Calculated properties

According to r2SCAN with HSE06 band edges, Mn(Ni) in AgNiSbS3 (P2_12_12_1, No. 19) (remark: further charges may be stable) has a (+1/0) defect level above the top of the valence band of 1.57 eV and a (+1/0) defect level below the bottom of the conduction band of 0.15 eV.